Simulation summary

Crystal  Symmetry  Method  Density of states within about 0.2 eV of the Fermi level [states/eV per atom]
Pd$_{2}$SrSi$_{2}$  P4/nmm  HSE06  0.360